a-InGaZnO$_{4}$ with interstitial O, at a site where it rests at charge 0 as a peroxide ion, with O bonded to Ga at 1.86 Å, Ga at 2.25 Å, and O bonded to Zn at 1.92 Å by HISS (remark: a learned potential made the glass; not checked against measurements, and a related check on crystals missed; a single hole may be bound too weakly; one site in one model; includes a lasting rearrangement of the glass) => effective correlation energy U -0.28 eV
hydroxylated HfO$_{2}$ (monoclinic) ($\bar{1}$11), 2.3 terminal + 2.3 bridging OH/nm^2, reaction O-ZnEt* + H2O → O-Zn(OH)* + C2H6 (co-reactant's ligand exchange; following O-H* + ZnEt2 → O-ZnEt* + C2H6; the grafted Zn is bonded to one O and one OH of the surface), surface supercell of 1.31 nm² by r2SCAN+rVV10 (remark: not checked against measurements) => adsorption energy before reaction (negative if bound) -1.39 eV, reaction energy (from the separated reactants to the separated products) -1.21 eV, reaction energy (from the separated reactants to the adsorbed products, before desorption) -1.62 eV, desorption energy of the gaseous product 0.41 eV
cubic gold dialuminide (space group Fm$\bar{3}$m), bound Br–vacancy pair, with the vacancy on the Au site,, nearest neighbors of Br: 8 Al by DFT (r2SCAN) => shortest Br-Al distance 2.95 Å, distance of Br from the nearest ideal Au site (a vacated one) 0.00 Å
Si$_{3}$H$_{8}$* dissociation to SiH$_{3}$SiHSiH$_{3}$* + H* on the (100) face of Ni-terminated δ-Ni$_{2}$Si, axes chosen so that b < a < c, carrying 5.7 Cl per nm², A = 1.05 nm² by RPBE//rev-vdW-DF2 (remark: an adsorbed state may be short-lived; it may split as it lands) => activation barrier from the adsorbed reactant 0.71 eV
hydrogen-terminated germanium (111) with one Ge-H bond per top-layer atom, etch step (*Ge)SiH3 + HF(g) + H2O(g) → *GeH + H2O(g) + SiH3F(g) (HF breaking the last Si-Ge back bond, with H2O as the proton's relay), in-plane cell area of 1.25 nm² by rev-vdW-DF2//r2SCAN+rVV10 (remark: r2SCAN+rVV10 missed its lab check on barriers) => activation barrier (from the adsorbed state) 0.89 eV, transition-state energy (relative to the separated reactants) 0.21 eV, reverse barrier (from the adsorbed products) 1.33 eV
bare tetragonal SrTiO3(001), TiO2-ended, ordered monolayer of C6H6O (R-OH → RO* + H*, R = phenyl, H* on a surface anion), 3.3 molecules per nm², 1 per cell by rev-vdW-DF2 (remark: this kind of calculation missed its lab check) => monolayer thickness (from the uncoated surface's top atom to the molecules', not counting H) 4.4 Å
hydroxylated α-cristobalite SiO$_{2}$(101) (single silanols, 4.9 OH/nm²), reaction O-AlMe2* + H2 → O-AlHMe* + CH4 (co-reactant's ligand exchange; following O-H* + AlMe3 → O-AlMe2* + CH4; the grafted Al is bonded to one O and one OH of the surface), simulation cell of area 1.63 nm² by HSE06-D3(BJ)//r2SCAN+rVV10 => calculated gap of the thin slab with its surface states (before the step) 5.93 eV, highest occupied level of the slab (before the step, relative to vacuum) -7.30 eV, lowest unoccupied level of the slab (before the step, relative to vacuum) -1.37 eV, calculated gap of the thin slab with its surface states (at the transition state) 5.80 eV, calculated gap of the thin slab with its surface states (after the step, with any gaseous product gone) 6.16 eV, highest occupied level of the slab (after the step, with any gaseous product gone, relative to vacuum) -7.53 eV
elementary step Me-amd* → CH$_{3}$NC(CH$_{3}$)NCH$_{2}$* + H* on Co(0001), Me-amd: N,N'-dimethylacetamidinate by harmonic transition-state theory on rev-vdW-DF2 (remark: this method missed its lab check on barriers) => log10 of the forward rate constant in s⁻¹ (200 °C) 8.0, log10 of the forward rate constant in s⁻¹ (300 °C) 8.9, log10 of the forward rate constant in s⁻¹ (400 °C) 9.5, log10 of the backward rate constant in s⁻¹ (300 °C, per site at unit coverages) 7.0
the reaction Ru(EtCp)(dmpd)* → Ru(CH3C(CH2)CHC(CH2)CH2)(EtCp)* + H* on Ru(10-15) precovered with 11.8 H per nm², 1.69 nm² cell, dmpd: 2,4-dimethylpentadienyl by rev-vdW-DF2 => C-H distance in the transition state (breaking bond) 1.57 Å, magnitude of the transition state's imaginary frequency (rigid slab) 741 cm-1, net Bader charge on the adsorbate in the transition state -0.09 e, zero-point correction to the forward barrier -0.17 eV
homogeneous gas reaction in which YCl$_{3}$ and SiH$_{2}$I$_{2}$ swap ligands to yield YCl$_{2}$I and SiH$_{2}$ClI by ωB97X-D3(BJ) => Y-I distance (new bond in the first product) 2.77 Å, Y-I Mayer bond order (new bond in the first product) 1.07, Hirshfeld charge on the Y in the first product 0.80 e, Si-Cl distance (new bond in the second product) 2.04 Å, Si-Cl Mayer bond order (new bond in the second product) 1.18, Hirshfeld charge on the Si in the second product 0.30 e
cubic molybdenum (space group Im$\bar{3}$m), F_Mo–N_i pair (with F off-center), supercell of 108 sites, d(F–N) = 2.51 Å, no host neighbors in common, CN(F–Mo) = 5, CN(N–Mo) = 5 by DFT (r2SCAN) => change in the relaxation volume on pairing -5.1 Å³, largest displacement of a host atom 0.24 Å, Bader charge of F -0.79 e, shortest F-Mo distance 2.13 Å, displacement of F off the lattice site 1.14 Å, Bader charge of N -1.37 e
substrate-free cubic CeO$_{2}$ film (Fm-3m fluorite phase, (110) orientation, 8 cation layers), after adsorption of 2 NH$_{3}$ per 42 Å² on each of the two surfaces by one-shot HSE06 on r2SCAN+rVV10 orbitals and geometries (remark: not checked against measurements; sensitive to the arrangement of H) => change in ionisation energy from the bare film (from the bulk band edge, mean of both faces) -1.05 eV